According to optB88-vdW//rev-vdW-DF2, the reaction Rh(CH2CHCH2)(CO)2* + H* → Rh(CO)2* + CH3CHCH2* on Si-terminated MnP-type RhSi(011) (axes b < a < c) (remark: this method puts whole depositions too far uphill) has a reaction energy (each species adsorbed separately) of -0.56 eV. According to rev-vdW-DF2, the step with initial state CH* and final state C* + H* on Ru (0001) (remark: not checked against measurements) has a reaction energy (each species adsorbed separately) of 0.05 eV. At the r2SCAN+rVV10 level, the ligand transfer F* + SiCl4 → Cl* + SiFCl3, which hands Cl to a top Al atom (originally bonded to 3 O and 3 F) on fluorine-passivated α-Al2O3(0001) with 15.3 fluorine atoms per nm² (in-plane supercell area: 1.37 nm2) (remark: not checked against measurements; a surface atom is also pulled from its site) shows a reaction energy (from the separated reactants to the adsorbed products, before desorption) of 1.86 eV. According to RPBE//rev-vdW-DF2, Br atom transfer from adsorbed SiBr2Cl to the Si-terminated (112) surface of tetragonal WSi2, leaving SiBrCl* (remark: not checked against measurements) has a reaction energy (each species adsorbed separately) of -0.29 eV. According to RPBE//rev-vdW-DF2, the reaction of adsorbed MoO2Br2 with adsorbed AlH3 to form adsorbed AlH3Br and MoO2Br on Mo(110) (remark: this method puts whole depositions too far uphill; a bond is so stretched that an adsorbate may be little more than its pieces) has a reaction energy (each species adsorbed separately) of 0.04 eV. According to optB88-vdW//rev-vdW-DF2, the loss of one H atom from adsorbed Rh(CH2CHCH2) to the Rh(211) surface, leaving Rh(CH2CHCH)* and H* (remark: this method puts whole depositions too far uphill) has a reaction energy (each species adsorbed separately) of 0.00 eV. At the RPBE//rev-vdW-DF2 level, SiBr2* dissociation into SiBr* and Br* on the Si-terminated C49-TiSi2(021) surface (a < c < b) (remark: not checked against measurements) shows a reaction energy (each species adsorbed separately) of -0.67 eV. According to r2SCAN+rVV10//rev-vdW-DF2, the reaction Ti(N(CH3)2)2* → Ti(N(CH3)2)* + N(CH3)2* on N/Ti-terminated TiN(100) (remark: this method puts whole depositions too far uphill) has a reaction energy (each species adsorbed separately) of 1.63 eV. According to optB88-vdW//rev-vdW-DF2, the elementary step CH3CH2OH* + I* → CH3CH2O* + HI* on Cu(111) (remark: not checked against measurements) has a reaction energy (each species adsorbed separately) of 1.46 eV. At the RPBE//rev-vdW-DF2 level, the elementary step CHNC(CH3)NC* + * → CH3CNCH* + CN* on Ir(111) (remark: not checked against measurements) shows a reaction energy (each species adsorbed separately) of 1.17 eV. At the rev-vdW-DF2//r2SCAN+rVV10 level, the reaction [C6H4N3]* + HfCl4 → Cl* + [C6H4N3]HfCl3 at a full inhibitor layer of benzotriazole (bound by benzotriazole + OH* → C6H4N3* + H2O; 2.1 per nm²) on a-SiO2 (4.1 OH/nm²) (1.45 nm² periodic slab model) (remark: not checked against measurements; one patch of a glass that a learned potential made; the slab has a lower form) shows a reaction energy (from the separated reactants to the adsorbed products) of 0.08 eV and a reaction energy (from the separated reactants to the separated products) of 0.61 eV. According to PBE0-D3(BJ) on r2SCAN+rVV10 geometries, the reaction Si-O + H2 → Si-H + H-O of one molecule with one Si-O bond in p-OSG (SiCOH) with 2 CH3 per 3 Si (cell composition Si27C18O45H54) (lowest-lying among such bonds considered) (remark: the same calculation in r2SCAN+rVV10 missed its lab check on reaction energies; the glass is a bond-switching model) has a reaction energy (from the free gas and the empty glass, negative if favourable) of 0.87 eV. At the RPBE//r2SCAN+rVV10 level, the etch step *TiF2 + *O + HF(g) + HF(g) → *TiF2-F + *O-H + HF(g) (HF splitting its H-F bond over TiF2 and O, with a second HF as the proton's relay) on F-terminated rutile TiO2(110) with terminal and bridging fluorine densities of 5.2 and 5.2 nm⁻², respectively (initial bond lengths of one Ti at the site: Ti–O 1.86, 1.90, 1.90, 2.02 Å and Ti–F 1.97, 1.97 Å, 1.15 nm² cell) (remark: not checked against measurements; other bonds change too; sensitive to the slab's thickness; the surface is metastable, as it has a lower form) shows a reaction energy (from the separated reactants to the separated products, at the best site found) of -1.22 eV. At the r2SCAN+rVV10//rev-vdW-DF2 level, the reaction H2* + Cl* → HCl* + H* on Al-terminated γ-TiAl(110) (remark: not checked against measurements; the slab's lower magnetic state isn't used) shows a reaction energy (each species adsorbed separately) of 0.51 eV. At the r2SCAN on r2SCAN+rVV10 geometries level, the reaction Si-O + H2O → Si-OH + H-O of one molecule with one Si-O bond in amorphous SiO2 network averaging 1/6 OH group per Si atom (model stoichiometry Si36O75H6) (local geometry of one site selected for a low transition state: Si–O 1.63 Å, Si–O–Si 138°, 4 O nearest neighbours at the attacked Si, 2 Si at the leaving O) (remark: the same calculation in r2SCAN+rVV10 missed its lab check on reaction energies; the glass is a bond-switching model) shows a reaction energy (from the free gas and the empty glass, negative if favourable) of -0.15 eV. According to r2SCAN+rVV10//rev-vdW-DF2, the surface reaction HI* + Br* → HBr* + I* on the W(110) surface (remark: not checked against measurements) has a reaction energy (each species adsorbed separately) of 0.14 eV. According to RPBE//rev-vdW-DF2, the reaction CH3CH2CH2C* → CH3CH2CHC* + H* on Sc/Si-terminated ScSi(010) (axes c < a < b) (remark: not checked against measurements; the program warned about an electronic state) has a reaction energy (each species adsorbed separately) of -0.01 eV. At the RPBE//rev-vdW-DF2 level, the fragmentation of adsorbed CHNH into CH and NH adspecies on Al-terminated Al3Ta(110) (remark: not checked against measurements) shows a reaction energy (each species adsorbed separately) of -0.56 eV. At the optB88-vdW//r2SCAN+rVV10 level, the reaction benzotriazole → C6H4N3* + H* (by N-H scission, opening one of the surface's Si-N bonds) on amorphous Si3N4 with 4.3 NH2 and 4.3 NH per nm² (1.16 nm² cell) (remark: not checked against measurements; its edge-sharing tetrahedra may be unusually reactive; one patch of a glass that a learned potential made; the slab has a lower form) shows a reaction energy (from the separated reactants to the adsorbed products) of -0.88 eV.